Simulation summary

We ran DFT (LDA) on Sc3GaC (No. 194) (on the lattice of Sc3GaO) (remark: doubtful) and found that its DOS near E_F (about ±0.2 eV) is 0.357 states/eV per atom. When Ge4Sn (R3m) is calculated with MACE-MPA-0 (machine-learned potential), the formation energy is 0.0 eV per atom.